Cl-covered Cu(110) at a coverage of 2.8 Cl atoms/nm², starting from the clean surface, 0.72 nm^2 surface supercell by r2SCAN+rVV10 (remark: from a provisional projection) → mean ICOHP of the intact back bonds to Cu before the modification (surface Cu bonded to 1 Cl of the added atoms) -0.93 eV, mean ICOHP of the intact back bonds to Cu after the modification (surface Cu bonded to 1 Cl of the added atoms) -0.84 eV